Calculated properties

unsupported (011) thin film of polar orthorhombic HfO2 (space group Pmn21) with a thickness of 5 metal-atom layers, hkl for a 3.4 × 5.1 × 3.8 Å cell, 1 × (F⁻ added on the + face, O → F on the − face) per 43 Å² cell
functional: r2SCAN+rVV10
remark: not checked against measurements; includes the effect of the field from its faces' net charge; it may have no barrier to the lower form; only metastable
slab excess energy over the bulk crystal and isolated HF and H2O at 0 K, divided by the combined area of both faces: 1.069 J m⁻²
energy measured from bulk monoclinic (P21/c) and reservoirs of free HF and H2O at 0 K: 399.9 meV per cation
excess energy over the most stable geometry identified for the same slab: 28 meV per cation

unsupported 8-cation-layer ZrO2 (100) slab cleaved from the tetragonal P42/nmc phase, Miller indices referred to a 3.6 × 3.6 × 5.2 Å cell, clean surface
functional: r2SCAN+rVV10
remark: not checked against measurements; the film left that phase as it relaxed, and what it became depends on the search
slab energy in excess of the bulk crystal divided by the total area of both surfaces: 1.582 J m⁻²
E − E(bulk monoclinic P21/c): 522.7 meV per cation
magnitude of the vacuum-level step across the film: 0.00 eV

unsupported 8-cation-layer Hf0.5Zr0.5O2 (112) slab cleaved from the tetragonal P42/nmc phase, hkl for a 3.6 × 3.6 × 5.2 Å cell, Hf/Zr planes alternating, 1 × (O → 2 F) per face per 37 Å²
functional: PBEsol on r2SCAN+rVV10 geometries
remark: not checked against measurements; the film left that phase as it relaxed, and what it became depends on the search
slab excess energy over the bulk crystal and isolated HF and H2O at 0 K, divided by the combined area of both faces: 0.155 J m⁻²
energy measured from bulk monoclinic (P21/c) and reservoirs of free HF and H2O at 0 K: 150.9 meV per cation
magnitude of the vacuum-level step across the film: 0.00 eV